[LDA+SOC] ordered CaCd0.5Zn1.5Se3 (P3m1, no. 156): average electron effective mass = 0.12 m0
[r²SCAN] Cs3Rb3H3BrCl2 (Cm): average electron effective mass = 0.51 m0
[r²SCAN] ordered Sr0.25Ba0.75S (R-3m, no. 166): average electron effective mass = 0.45 m0
[MVS] MgHg2Se3 (Cmc2_1, no. 36): average electron effective mass = 0.16 m0
[LAK] CsScSe2 (R-3m, no. 166): average electron effective mass = 0.55 m0
[r²SCAN+D4+SOC] CsAuTe2Se (C2/c, no. 15): average electron effective mass = 0.86 m0
[r²SCAN] ScKF4 (P4/mmm) (remark: doubtful): average electron effective mass = 3.47 m0
[SCAN+rVV10] BGaAlP3 (P3m1, no. 156): average electron effective mass = 0.35 m0